According to transition-state theory on rev-vdW-DF2//r²SCAN+rVV10, ethanol adsorbed on amorphous SiO2 surface bearing 4.1 OH groups per nm² (cell footprint 1.45 nm², gas pressure set to 10 Pa) (remark: not checked against measurements; one patch of a glass that a learned potential made; the slab has a lower form) has a base-10 logarithm of the equilibrium fractional coverage of the intact adsorbate at 250 °C, without reactions of -4.0.